First-principles data

* Ta₂N in No. 164, freestanding (10-10) thin film (t = 1.78 nm), 20 atomic layers, symmetric Ta termination, as-cut d_12 = 0.89 Å to the subsurface Ta layer, T = 300 K, I ∥ [0001]: PBEsol + non-self-consistent spin-orbit coupling on rescaled r2SCAN geometries (remark: not checked against measurements; functionals differ widely on its moments) ballistic conductance per width 14.5 G₀/nm, ballistic conductance per cross-sectional area 0.637 ×10¹⁵ S/m², ratio to the bulk's ballistic conductance per area 0.742, ratio to the bulk's conductivity (at the same constant relaxation time) 0.392
* glassy Zn₂SiO₄, reaction Si-O + CH3OH → Si-OCH3 + H-O of one molecule with one Si-O bond, at a representative 1.66 Å Si–O bond, with the attacked Si coordinated by 4 O, and the leaving O by 2 Si and 1 Zn at 120° and 121° to that bond: transition-state theory on r2SCAN+rVV10 (remark: not checked against measurements; a learned potential made the glass; other bonds change too; the search is unsure in glasses with a metal; includes the molecule's move from another atom, where it may react more easily; a higher saddle may lie on the way; no tunnelling or back reaction) log10 of the rate constant in s⁻¹ (once the molecule is beside the bond, 400 °C) 8.0, log10 of the rate constant in s⁻¹ (once the molecule is beside the bond, 900 °C) 10.3